Crystal	Symmetry	System	Functional	Remark	Isotropic ⁶⁷Zn hyperfine coupling a [MHz]	Axial ⁶⁷Zn hyperfine coupling b (A∥ = a + 2b) [MHz]
wurtzite ZnO	P63mc	substitutional Ru on the Zn site, charge 0, spin 2, about Cs symmetry, nucleus: Zn with 4 O at 1.96 to 1.97 Å, 3.15 Å from the atom with the most spin, mean of 2 alike	PBEsol on HSE06 geometries	the isotropic part lacks core polarization	-0.55	-0.33